DFT results

Calculations on NbK<sub>3</sub>Se<sub>2</sub>Te<sub>2</sub> [Fmm2, no. 42] with PET-OMat-S (machine-learned potential) yield an arithmetic mean of the Voigt and Reuss shear moduli of 6.85 GPa, a Young's modulus (Voigt–Reuss–Hill average) of 17.46 GPa, a Hill-averaged Poisson ratio of 0.275, an aggregate compressional wave velocity V<sub>P</sub> of 2.538 km/s, a v<sub>t</sub> (polycrystal) of 1.414 km/s and a Debye characteristic temperature from elastic data of 139.7 K.

With MACE-MPA-0 (machine-learned potential), we obtain for LiNbPt2 [P4/mmm] an arithmetic mean of the Voigt and Reuss shear moduli of 70.00 GPa, a Young's modulus (Voigt–Reuss–Hill average) of 178.2 GPa, an elastic constant C<sub>11</sub> of 236.8 GPa, an elastic constant C<sub>12</sub> of 85.71 GPa, an elastic constant C<sub>13</sub> of 93.85 GPa and an elastic constant C<sub>33</sub> of 167.4 GPa.

With SevenNet-l3i5+D3(BJ) (machine-learned potential), we obtain for IrMgCsCl<sub>6</sub> [P312, no. 149] an arithmetic mean of the Voigt and Reuss shear moduli of 7.36 GPa, a Young's modulus (Voigt–Reuss–Hill average) of 20.02 GPa, an elastic constant C<sub>11</sub> of 42.64 GPa, an elastic constant C<sub>12</sub> of 18.72 GPa, an elastic constant C<sub>13</sub> of 16.30 GPa and an elastic constant C<sub>33</sub> of 30.68 GPa.

With MACE-MPA-0 (machine-learned potential), we obtain for Ni<sub>3</sub>PtSr<sub>2</sub> [R-3m, no. 166] an arithmetic mean of the Voigt and Reuss shear moduli of 37.31 GPa, a Young's modulus (Voigt–Reuss–Hill average) of 97.88 GPa, an elastic constant C<sub>11</sub> of 135.9 GPa, an elastic constant C<sub>12</sub> of 57.15 GPa, an elastic constant C<sub>13</sub> of 63.36 GPa and an elastic constant C<sub>33</sub> of 140.8 GPa.

Calculations on Ni<sub>5</sub>Co<sub>2</sub>Mn<sub>5</sub> [C2/m, no. 12] with PET-OMat-S (machine-learned potential) yield an arithmetic mean of the Voigt and Reuss shear moduli of 85.21 GPa, a Young's modulus (Voigt–Reuss–Hill average) of 217.8 GPa, a Hill-averaged Poisson ratio of 0.278, an aggregate compressional wave velocity V<sub>P</sub> of 5.729 km/s, a v<sub>t</sub> (polycrystal) of 3.177 km/s and a Debye characteristic temperature from elastic data of 470.3 K.

Calculations on Zn<sub>4</sub>Ba<sub>3</sub>Ge<sub>2</sub> [C2/m, no. 12] with PET-MAD-S 1.6 (machine-learned potential) yield an arithmetic mean of the Voigt and Reuss shear moduli of 22.98 GPa, a Young's modulus (Voigt–Reuss–Hill average) of 57.42 GPa, a Hill-averaged Poisson ratio of 0.249, an aggregate compressional wave velocity V<sub>P</sub> of 3.557 km/s, a v<sub>t</sub> (polycrystal) of 2.055 km/s and a Debye characteristic temperature from elastic data of 224.3 K.

With PET-OMat-S (machine-learned potential), we obtain for SmAgSe<sub>2</sub> [R-3m, no. 166] an arithmetic mean of the Voigt and Reuss shear moduli of 13.29 GPa, a Young's modulus (Voigt–Reuss–Hill average) of 36.90 GPa, an elastic constant C<sub>11</sub> of 99.85 GPa, an elastic constant C<sub>12</sub> of 44.17 GPa, an elastic constant C<sub>13</sub> of 40.01 GPa and an elastic constant C<sub>33</sub> of 63.33 GPa.

With PET-OMat-S (machine-learned potential), we obtain for CuSrAs [I4<sub>1</sub>md, no. 109] an arithmetic mean of the Voigt and Reuss shear moduli of 34.85 GPa, a Young's modulus (Voigt–Reuss–Hill average) of 86.24 GPa, an elastic constant C<sub>11</sub> of 102.7 GPa, an elastic constant C<sub>12</sub> of 23.47 GPa, an elastic constant C<sub>13</sub> of 28.08 GPa and an elastic constant C<sub>33</sub> of 132.1 GPa.

Calculations on ordered Mg<sub>0.5</sub>Cd<sub>0.5</sub>GeP<sub>1.5</sub>As<sub>0.5</sub> [P1, no. 1] with MACE-MPA-0 (machine-learned potential) yield an arithmetic mean of the Voigt and Reuss shear moduli of 22.24 GPa, a Young's modulus (Voigt–Reuss–Hill average) of 59.94 GPa, a Hill-averaged Poisson ratio of 0.347, an aggregate compressional wave velocity V<sub>P</sub> of 4.884 km/s, a v<sub>t</sub> (polycrystal) of 2.361 km/s and a Debye characteristic temperature from elastic data of 276.2 K.

Calculations on Ag8In [I4/mmm] with PET-MAD-S 1.6 (machine-learned potential) yield an arithmetic mean of the Voigt and Reuss shear moduli of 26.81 GPa, a Young's modulus (Voigt–Reuss–Hill average) of 72.61 GPa, an elastic constant C<sub>11</sub> of 128.9 GPa, an elastic constant C<sub>12</sub> of 48.63 GPa, an elastic constant C<sub>13</sub> of 72.69 GPa and an elastic constant C<sub>33</sub> of 101.5 GPa.

With SevenNet-0 (machine-learned potential), we obtain for Hf2CAs [P63/mmc] (on the lattice of Hf2CSb) an arithmetic mean of the Voigt and Reuss shear moduli of 42.36 GPa, a Young's modulus (Voigt–Reuss–Hill average) of 110.4 GPa, an elastic constant C<sub>11</sub> of 166.6 GPa, an elastic constant C<sub>12</sub> of 61.02 GPa, an elastic constant C<sub>13</sub> of 72.02 GPa and an elastic constant C<sub>33</sub> of 110.5 GPa.

Calculations on Zr2TiS4Se2 [P3m1] with PET-MAD-S 1.6+D3(BJ) (machine-learned potential) yield an arithmetic mean of the Voigt and Reuss shear moduli of 23.43 GPa, a Young's modulus (Voigt–Reuss–Hill average) of 57.28 GPa, an elastic constant C<sub>11</sub> of 124.1 GPa, an elastic constant C<sub>12</sub> of 20.02 GPa, an elastic constant C<sub>13</sub> of 9.86 GPa and an elastic constant C<sub>33</sub> of 36.18 GPa.

Calculations on Au<sub>2</sub>NiMg<sub>3</sub> [P4/mmm, no. 123] with PET-OMat-S (machine-learned potential) yield an arithmetic mean of the Voigt and Reuss shear moduli of 31.96 GPa, a Young's modulus (Voigt–Reuss–Hill average) of 84.84 GPa, an elastic constant C<sub>11</sub> of 101.2 GPa, an elastic constant C<sub>12</sub> of 70.50 GPa, an elastic constant C<sub>13</sub> of 72.92 GPa and an elastic constant C<sub>33</sub> of 101.5 GPa.

With PET-OMat-S (machine-learned potential), we obtain for RuPrNaH<sub>6</sub> [P4/nmm, no. 129] an arithmetic mean of the Voigt and Reuss shear moduli of 21.82 GPa, a Young's modulus (Voigt–Reuss–Hill average) of 55.11 GPa, a highest phonon frequency at q = 0 for the cell used in the calculation of 1807 cm⁻¹, a total energy with respect to the F-43m-ordered phase of 23.25 meV per atom, a Hill-averaged Poisson ratio of 0.263 and an aggregate compressional wave velocity V<sub>P</sub> of 3.926 km/s.

Calculations on Al<sub>4</sub>In<sub>2</sub>As<sub>5</sub>Sb [P3m1, no. 156] with MACE-MPA-0+D3(BJ) (machine-learned potential) yield an arithmetic mean of the Voigt and Reuss shear moduli of 27.70 GPa, a Young's modulus (Voigt–Reuss–Hill average) of 73.17 GPa, an elastic constant C<sub>11</sub> of 106.5 GPa, an elastic constant C<sub>12</sub> of 54.37 GPa, an elastic constant C<sub>13</sub> of 39.99 GPa and an elastic constant C<sub>33</sub> of 131.9 GPa.

With MACE-MPA-0 (machine-learned potential), we obtain for Cd5ZnS5Te [P3m1] an arithmetic mean of the Voigt and Reuss shear moduli of 14.41 GPa, a Young's modulus (Voigt–Reuss–Hill average) of 39.19 GPa, an elastic constant C<sub>11</sub> of 62.77 GPa, an elastic constant C<sub>12</sub> of 37.36 GPa, an elastic constant C<sub>13</sub> of 33.86 GPa and an elastic constant C<sub>33</sub> of 87.71 GPa.